Q: What does LAK on r²SCAN geometries give for an O atom (bonded to 1 Ga and 2 Zn; to 2 Ga and 2 Zn without the defect; 3.39 Å from the defect) at interstitial H (charge +1; as a hydroxyl; nearest metals Ga at 2.3 Å, Zn at 2.4 Å, Zn at 2.5 Å, Ga at 2.7 Å and Ga at 2.8 Å) in a-GaZnO (Ga:Zn = 1:1) (remark: such values missed their lab check; a learned potential made the glass)?
A: The electric quadrupole coupling constant C_Q of the O-17 nucleus is 4.35 MHz.

Task: estimate the DFT (r2SCAN) result for an O atom (bonded to 2 In and 1 Ga; to 3 In and 1 Ga without the defect; 3.33 Å from the defect) at interstitial H (charge -1; as a hydroxyl; nearest metals In at 2.3 Å, In at 2.4 Å, In at 2.7 Å, In at 2.9 Å and In at 2.9 Å) in a-InGaO (In:Ga = 3:1) (remark: such values missed their lab check; a learned potential made the glass; metals trap two of the electrons, and in HSE06 such forms are almost never as stable as charge +1).
Answer: electric quadrupole coupling constant C_Q of the O-17 nucleus 3.25 MHz and EFG asymmetry parameter η 0.67

Q: What does r²SCAN with semicore states give for an O atom (bonded to 3 In and 1 Ga at 1.98 to 2.19 Å) in a-InGaO (In:Ga = 2:1) (melt-quench model no. 5, without defects) (remark: such values missed their lab check; a learned potential made the glass)?
A: The electric quadrupole coupling constant C_Q of the O-17 nucleus is -2.14 MHz.

Q: What does HSE06 on r²SCAN geometries give for an O atom (bonded to 1 In and 2 Ga; 3.13 Å from the defect) at interstitial H (charge -1; as H on metal; nearest metals Ga at 1.8 Å, In at 1.9 Å, Ga at 2.8 Å, Ga at 3.0 Å and Zn at 3.2 Å) in amorphous In-Ga-Zn oxide (In:Ga:Zn = 1:4:1) (remark: such values missed their lab check; a learned potential made the glass; usually not the lowest form at this charge)?
A: The electric quadrupole coupling constant C_Q of the O-17 nucleus is 5.98 MHz.

Task: estimate the LAK on r²SCAN geometries result for an O atom (bonded to 4 Ga at 1.83 to 2.34 Å) in a-GaZnO (Ga:Zn = 5:1) (melt-quench model no. 8, without defects) (remark: such values missed their lab check; a learned potential made the glass).
Answer: electric quadrupole coupling constant C_Q of the O-17 nucleus -3.53 MHz

Q: What does r²SCAN with semicore states give for an O atom (bonded to 2 In and 2 Zn at 1.94 to 2.18 Å) in a-InZnO (In:Zn = 1:2) (melt-quench model no. 7, without defects) (remark: such values missed their lab check; a learned potential made the glass)?
A: The electric quadrupole coupling constant C_Q of the O-17 nucleus is -2.15 MHz.

Q: What does DFT (r2SCAN) give for an O atom (bonded to 2 Ga and 1 Zn; 3.38 Å from the defect) at interstitial H (charge -1; as a hydroxyl; nearest metals Zn at 2.3 Å, Ga at 2.4 Å, Zn at 2.9 Å, Ga at 2.9 Å and Ga at 3.1 Å) in a-GaZnO (Ga:Zn = 2:1) (remark: such values missed their lab check; a learned potential made the glass; metals trap two of the electrons; includes a lasting rearrangement of the glass)?
A: The electric quadrupole coupling constant C_Q of the O-17 nucleus is 5.29 MHz and the EFG asymmetry parameter η is 0.80.

Task: estimate the LAK on r²SCAN geometries result for an O atom (bonded to 1 In and 2 Ga; 3.39 Å from the defect) at an O vacancy with one H 2.9 Å away (charge -1; as H on metal; the missing O was bonded to 1 In and 2 Ga; the metals nearest to the vacant site are Ga at 1.4 Å, Ga at 1.6 Å, In at 2.2 Å, Ga at 2.8 Å and Ga at 3.5 Å) in amorphous In-Ga-Zn oxide (In:Ga:Zn = 2:3:1) (remark: such values missed their lab check; a learned potential made the glass; metals trap two of the electrons, and in HSE06 such forms are almost never as stable as charge +1).
Answer: electric quadrupole coupling constant C_Q of the O-17 nucleus 4.73 MHz